When LaCd2I7 [C2/m, monoclinic] is calculated with derived from a calculation of effective masses (r²SCAN on HSE06+D3's structure, without spin-orbit coupling), the electron mass in the lightest direction within the layers in r2SCAN is 0.70 mₑ and the ratio of the heaviest to the lightest electron mass within the layers in r2SCAN is 9.0.